DFT results

[DFT (r2SCAN)] NaRuO3 (Fd-3m): ΔE_f = -1.33 eV/atom
[r²SCAN+rVV10] RbIBr2 (Pnma): volumetric mass density = 4.28 g cm⁻³, energy above the lowest-energy combination of other phases = -37 meV/atom, cohesion energy = 2.40 eV/atom; vs experimental value: density = 3.84 g/cm³ (orthorhombic)
[r²SCAN+D4] C3NBr (P2_1/m, no. 11): V/N = 18.8 Å³/atom
[DFT (r2SCAN)] CsMg2Mn2As3 (P4mm, no. 99): volumetric mass density = 4.20 g cm⁻³, energy above the lowest-energy combination of other phases = 14 meV/atom, cohesion energy = 3.09 eV/atom
[DFT (r2SCAN)] PuNiGa (P-62m, no. 189): ΔE_f = -0.51 eV/atom
[DFT (r2SCAN)] Pa2NiSbP (P6_3/mmc, no. 194): net magnetization = 0.00 μB per atom
[DFT (PBE)] titanium(IV) sulfide (P-3m1, no. 164): volumetric mass density = 2.79 g cm⁻³, energy above the lowest-energy combination of other phases = -25 meV/atom, cohesion energy = 5.10 eV/atom, DOS(E_F) = 0.07 per eV per atom; vs experimental value: density = 3.22 g/cm³ (293 K), cohesive energy = 4.94 eV per atom (heats of formation)
[r²SCAN+U] Mg2FeRuO6 (R3, no. 146): V/N = 10.3 Å³/atom